Simulation summary

[PBE0] BrCl (Cmcm), +1% biaxial strain in the (100) plane: calculated E_gap = 3.89 eV
[HSE] AsBaBrMg (No. 129): calculated E_gap = 1.84 eV
[HSE] Al₂Mg₃Pd₄ (No. 164): calculated E_gap = 0.00 eV
[r²SCANh] Ba2SnO4 (Fddd): calculated E_gap = 4.08 eV
[HSE] AgLiTe (No. 62): calculated E_gap = 1.57 eV
[DFT-LDA] Hg2Br3I (Pmm2): calculated E_gap = 0.75 eV
[GGA-PBEsol] MgNb₂Ni₃ (No. 123), (001) biaxial strain, ε = -0.8%: calculated E_gap = 0.00 eV
[TASK] B₂CNi₂Y (No. 139): calculated E_gap = 0.00 eV [experiment: band gap 0 eV (a metal, no gap)]
[rMS-RPBEl] Ca₃InO (No. 221): calculated E_gap = 0.00 eV
[HSE] Co₃PtSi₄ (No. 146): calculated E_gap = 0.00 eV
[GW (G₀W₀@PBE)] Mg2AsP7 (P1): calculated E_gap = 0.82 eV
[GGA-PBEsol] AgAlHfPd (No. 216), under an applied pressure of 5 GPa: calculated E_gap = 0.00 eV